Calculated properties

(1 1 0)-oriented Al5Bi3O12 surface (Ia-3d) by r²SCAN => surface energy σ 1.35 J/m^2